Q: What does r²SCAN give for a vacancy on the Te sublattice neighboring H at an interstitial site (V_Te–H_i) in CdTe (cadmium telluride) (charge +1, C2v symmetry, atom: the defect's H, with 2 Cd as neighbours)?
A: The Cd-H-Cd angle is 143 degrees.